Computed values

| Compound | Symmetry | System | Method | Remark | Result |
|---|---|---|---|---|---|
| C8H5ClN4 | P-1 | +0.5% biaxial strain in the (001) plane | r2SCAN+D3(BJ) | - | hole mass (harmonic mean over directions) 2.118 m_e; energy relative to the unstrained cell 0.006 meV/atom; mean in-plane stress, positive in tension 0.086 GPa |
| TiNbGe<sub>2</sub>Si<sub>2</sub> | C2 | ε_[010] = -1.6%, uniaxial | DFT-r2SCAN | - | lattice constant a 4.906 Å; lattice constant b 8.378 Å; lattice constant c 5.004 Å; density 6.335 g/cm³; mean distance to the nearest neighbour 2.584 Å; shortest distance from Ti to its first shell of neighbours 2.608 Å |
| La2Rh2PdGe3 | Amm2 | - | DFT-r2SCAN | - | density 8.339 g/cm³; mean distance to the nearest neighbour 2.670 Å; lattice constant a 4.259 Å; lattice constant b 4.204 Å; lattice constant c 17.97 Å; mean distance from the Ge site to its first shell of neighbours 2.500 Å |
| Re<sub>3</sub>Fe<sub>2</sub>Co<sub>3</sub> | Pm | - | SOGGA | doubtful: it includes the strain energy of another functional's geometry | formation energy 0.07 eV per atom |